At the r²SCAN level, CaCu3Al5 (space group Cmcm) shows an Im ε_inter at ħω = 0.5 eV of 60, an Im ε_inter at ħω = 0.75 eV of 44, an Im ε_inter at ħω = 1 eV of 43, an Im ε_inter at ħω = 1.25 eV of 34, an Im ε_inter at ħω = 1.5 eV of 28 and an Im ε_inter at ħω = 2 eV of 26.
According to r²SCAN, tetragonal Sr2AgAl7 (space group P4mm) has an Im ε_inter at ħω = 0.5 eV of 46, an Im ε_inter at ħω = 0.75 eV of 37, an Im ε_inter at ħω = 1 eV of 26, an Im ε_inter at ħω = 1.25 eV of 21, an Im ε_inter at ħω = 1.5 eV of 24 and an Im ε_inter at ħω = 2 eV of 29.
At the r²SCAN level, Ti3InN (space group Pm-3m) shows an Im ε_inter at ħω = 0.5 eV of 61, an Im ε_inter at ħω = 0.75 eV of 44, an Im ε_inter at ħω = 1 eV of 28, an Im ε_inter at ħω = 1.25 eV of 22, an Im ε_inter at ħω = 1.5 eV of 18 and an Im ε_inter at ħω = 2 eV of 20.
According to r²SCAN, tetragonal FeNi6Pd (space group P4/mmm) has an Im ε_inter at ħω = 3 eV of 11 and an Im ε_inter at ħω = 5 eV of 5.0.